CuBrCl (Cmc21) by constrained RPA (on PBEsol's bands without spin) -> ratio of the intersite electron-transfer energy cost to the hopping-induced orbital broadening 2.49, U/W for the frontier d manifold in the constrained random-phase approximation 2.24, on-site Coulomb repulsion U in the frontier d bands from constrained RPA 2.1 eV